## beta-Si$_{3}$N$_{4}$, Pt interstitial ($\mathrm{Pt_{i}}$), charge -1, spin 1/2, about C3h symmetry, nucleus: N with 3 Si at 1.73 to 1.74 Å, 5.99 Å from the atom with the most spin, mean of 6 alike
PBEsol on HSE06 geometries results
remark: this charge is never the stable one
¹⁴N isotropic hyperfine coupling constant: 0.94 MHz
dipolar hyperfine coupling T of ¹⁴N (A∥ = A$_{iso}$ + 2T): 0.09 MHz
¹⁴N nuclear quadrupole coupling constant: -2.23 MHz
Voronoi atomic spin population ρ: 0.002 electrons